dititanium nitride (space group P4$_2$/mnm), anti-rutile-type structure, in tension along [100], other stresses relaxed by r2SCAN meta-GGA => elastic strain energy per atom under a tensile strain of 30% 438.8 meV/atom, elastic strain energy per atom under a tensile strain of 32.5% 490.0 meV/atom, elastic strain energy per atom under a tensile strain of 35% 540.6 meV/atom, elastic strain energy per atom under a tensile strain of 37.5% 590.5 meV/atom
clean monoclinic HfO$_2$(-111) slab, Cl atom (in Cl4Nb; bonded to Nb) of reacted NbCl5 (split into Cl4Nb (on Hf and O) and Cl (on Hf)), surface concentration Γ = 0.76 nm⁻² by HSE06 ΔSCF on r2SCAN+rVV10 geometries (remark: its lab check passed, but had no case like this; other products may be lower) => Cl 2p3/2 binding energy (referenced to the vacuum level of the adsorbate-free surface, calibrated to one measured line) 204.16 eV
bond-breaking step HCHO* → CH$_2$* + O* on bromine-precovered molybdenum (110), 6.2 Br nm⁻², cell cross-section 1.12 nm^2 by RPBE//rev-vdW-DF2 (remark: any barrier to entering the layer is left out) => apparent activation barrier, referenced to the gas-phase reactant -0.36 eV
hydroxylated β-Ga$_2$O$_3$(010) with a terminal-OH coverage of 5.8 per nm² and a bridging-OH coverage of 5.8 per nm², reaction O-SnMe(NMe2)2* + H2O → O-SnMe(NMe2)(OH)* + HNMe2 (co-reactant's ligand exchange; following O-H* + SnMe(NMe2)3 → O-SnMe(NMe2)2* + HNMe2; the grafted Sn is bonded to one O and one OH of the surface), periodic surface cell, 1.37 nm² by r2SCAN+rVV10 (remark: not checked against measurements; includes a rearrangement after desorption) => E$_{des}$ of the gaseous product -0.16 eV
SiO$_2$(101) surface (α-cristobalite) bearing 4.9 OH/nm² as single silanols, reaction O-H* + Mn(MeCp)(CO)3 → O-Mn(CO)3* + MeCpH (first ligand exchange), periodic surface cell, 1.63 nm² by r2SCAN+rVV10 (remark: this method missed its lab check on barriers; a higher saddle may lie on the way) => ΔE‡ (from the adsorbed state) 2.18 eV, TS energy vs. separated reactants 1.38 eV, reverse barrier from the adsorbed products 0.45 eV, overall reaction barrier, maximum energy rise from any state to a subsequent state, including product desorption 2.55 eV
wurtzite aluminum nitride (space group P6$_3$mc), pair made of a H interstitial defect and a Hf atom occupying an Al lattice site, charge -1, spin 1/2, about C1 symmetry, nucleus: N with 4 Al at 1.86 to 1.91 Å, 3.62 Å from the atom with the most spin by HSE06 hybrid DFT => ¹⁴N Fermi contact hyperfine constant 26.2 MHz, axial part b of the ¹⁴N hyperfine interaction (A∥ = a$_{iso}$ + 2b) 1.77 MHz, ¹⁴N NQCC -0.22 MHz, η$_{EFG}$ 0.61, spin-up minus spin-down electron count in the atom's Voronoi cell 0.050 electrons, local s-channel spin population (PAW-sphere projection) 0.008 electrons
a-Si$_3$N$_4$ with NH$_2$ and NH surface densities of 4.3 and 4.3 nm⁻², band of the antisymmetric N-H stretch of hydrogen-bonded NH2 bonded to Si (one mode per cell) at the reacting site after the step N-H* + Hf(NMe2)4 → N-Hf(NMe2)3* + HNMe2, supercell cross-section 1.2 nm² by rev-vdW-DF2 (remark: such values missed their lab check in r2SCAN+rVV10; one small patch, and a learned potential made the glass; the product may have lower forms) => harmonic frequency 3524 cm-1
H-terminated Ge(100)-(2×1) (one H per dimer atom), band of the bend of GeH bonded to three Ge (2 modes per cell) at the reacting site before the step Ge-H* + SiMe3(NMe2) → Ge-SiMe3* + HNMe2, supercell cross-section 1.3 nm² by r2SCAN+rVV10 (remark: not checked against measurements) => infrared band strength per cell for out-of-plane polarisation 0.3 km/mol
uncovered (0001) face of ruthenium, band of the symmetric Ru-O stretch of O bonded to three Ru (the lower in wavenumber of 2 such; one mode per cell) at the reacting site after the step RuO4 → RuO3* + O*, supercell cross-section 1.0 nm² by GGA-PBEsol (remark: not checked against measurements; the product may have lower forms) => infrared band strength per cell for out-of-plane polarisation 1.5 km/mol
fluorinated TiO$_2$(anatase)(001), 4.7 terminal F per nm², with 3.1 O per nm² replaced by 2 F each, removal of one surface atom as TiF4(g), 1.28 nm^2 surface supercell by r2SCAN+rVV10 (remark: not checked against measurements; a rebuilt layer, which a real surface needn't reach; an upper bound) => removal energy at the easiest site found, with any ligands taken from the surface 3.90 eV
C (space group Fd-3m), Te on C's site next to a vacancy of C, in the lowest form on its migration path by GGA-PBEsol (remark: depends on the cell's size; the same calculation in r2SCAN missed its lab check) => relaxation volume ΔV$_{rel}$ of the 0 charge state 10.4 Å^3
In-Ga-O in the amorphous phase (In:Ga at. ratio 3:1), In atom (bonded to 6 O; to 5 O without the defect; 3.68 Å from the defect) at an O vacancy holding one H (charge -1; as H on metal; the missing O was bonded to 3 In and 1 Ga; nearest metals Ga at 1.7 Å, In at 1.9 Å, In at 2.4 Å, In at 2.5 Å and In at 3.6 Å) by HSE06 on r2SCAN geometries (remark: such values missed their lab check, which had only other elements; a learned potential made the glass; it may ionize in a larger cell; metals trap two of the electrons, and in HSE06 such forms are almost never as stable as charge +1) => ¹¹⁵In nuclear quadrupole coupling constant (C_Q) 290 MHz